Calculated properties

a (110)-oriented B1 titanium(IV) carbide surface (15.3 Å film) was studied in WC (remark: doubtful: it includes the strain energy of another functional's geometry), where its γ_surf equals 3.91 J/m^2. In experiments on TiC (Fm-3m), the mean surface energy is 1.19 J/m² (face).
Within HSE06@PBE, a (11-20)-oriented InLiAsCl surface (space group R3m) (4.2 Å film) is found to have an E_vac − E_CBM of 2.95 eV.
Within DFT-LDA, the (001) surface of MnS2 (space group Pa-3) (5.5 Å film) is found to have a max. atomic spin moment ms of 3.045 Bohr magnetons.
Within DFT (PBEsol), a (10-10)-oriented TiZr2N3 surface (space group P-3m1) (10.9 Å film) is found to have a work function φ of 3.59 eV.
a (111)-oriented L12 InLa3 surface (14.7 Å film) was studied in DFT (PBEsol), where its D(E) averaged from about 0.2 eV below to about 0.2 eV above EF equals 1.296 states/eV per atom.
Mg2Ge3O8 (space group C2/m) was studied in DFT (PBEsol), where its mean atomic volume equals 10.4 Å³ per atom.
Within DFT (PBEsol), Au substituting for Co in IrCoAl2 (space group P4/mmm) (25% Au) is found to have a cell length a of 2.950 Å, a unit-cell parameter c of 5.942 Å, a ⟨dNN⟩ (dopant site, 8-fold coordination) of 2.613 Å and a volume change per atom of 4.559 %.
Sn substituting for Ga (site 2 of 2) in GaAlAs2 (space group R3m) (25% Sn) was studied in DFT (r2SCAN), where its cell length a equals 4.032 Å, its unit-cell parameter c equals 40.70 Å, its ⟨dNN⟩ (dopant site, 4-fold coordination) equals 2.740 Å and its volume change per atom equals 4.700 %.
a (010)-oriented titanium monosilicide surface (space group Cmmm) (12.3 Å film) was studied in DFT (PBEsol), where its D(E) averaged from about 0.2 eV below to about 0.2 eV above EF equals 0.695 states/eV per atom.
Within rev-vdW-DF2, R8 germanium is found to have a D(E) averaged from about 0.4 eV below to about 0.4 eV above EF of 0.166 states/eV per atom.
The (100) surface of In3NPAs (space group Imm2) (6.0 Å film) was studied in DFT (PBE) (remark: doubtful: it includes the strain energy of another functional's geometry), where its γ_surf equals 0.64 J/m^2.
a (010)-oriented NbTiSi4 surface (space group P2_1/m) (5.4 Å film) was studied in r²SCAN+rVV10 (remark: doubtful: it includes the strain energy of another functional's geometry), where its γ_surf equals 1.84 J/m^2.
Si2CGe (space group R3m) was studied in DFT (PBEsol), where its mean atomic volume equals 14.7 Å³ per atom.
Zr3HfSe4S4 (space group C2) was studied in DFT (PBEsol) (remark: doubtful: it includes the strain energy of another functional's geometry), where its E_mix (ref. HfZr3S8 and HfZr3Se8, both C222) equals 17.49 meV/atom.
Within PET-MAD-S 1.6 (machine-learned potential), Hf2TiN3 (space group Immm) is found to have a ΔEf of -1.93 eV/atom.
Ag_Fe in ferrous aluminate (space group I4_1/amd) (1 in 4) was studied in DFT (PBEsol) (remark: doubtful), where its D(E) averaged from about 0.4 eV below to about 0.4 eV above EF equals 0.275 states/eV per atom and its degree of spin polarisation around EF equals -34.01 %.
Within DFT (PBE), NbScSi4 (space group I4/mmm) is found to have a D(E) averaged from about 0.4 eV below to about 0.4 eV above EF of 0.531 states/eV per atom.
Within DFT (PBEsol), a (10-10)-oriented germanium(II) telluride surface (space group P6_3/mmc) (18.4 Å film) is found to have an average nearest-neighbor distance of 2.881 Å, a film thickness (nucleus to nucleus) of 16.47 Å and a shortest interatomic distance d_min of 2.820 Å.
Within DFT (PBEsol), a (110)-oriented B2 TiRu surface (space group Pm-3m) (6.5 Å film) is found to have a D(E) averaged from about 0.2 eV below to about 0.2 eV above EF of 0.775 states/eV per atom.
Within rVV10, a sheet of α-SnS (space group Pnma) (1 layer) is found to have a ΔEf of -0.47 eV/atom.
a (10-10)-oriented Mo2Nb surface (space group P-3m1) (10.5 Å film) was studied in PET-MAD-S 1.6 (machine-learned potential) (remark: doubtful: the cells may differ in a second way, such as a distortion that only some of them made, so their differences needn't come from the stated change), where its γ_surf equals 2.25 J/m^2.
Within DFT (PBE), a (11-20)-oriented WVCN surface (space group R3m) (7.5 Å film) is found to have a work function φ of 4.23 eV.
In4Al2SbAs4P (space group P1) was studied in DFT (PBEsol) (remark: doubtful: the gap is so narrow that the bands may be inverted), where its hole effective mass (harmonic mean over directions) equals 0.089 mₑ.
a (010)-oriented ferroelectric sodium nitrite surface (13.6 Å film) was studied in PET-MAD-S 1.6 (machine-learned potential), where its γ_surf equals 0.42 J/m^2.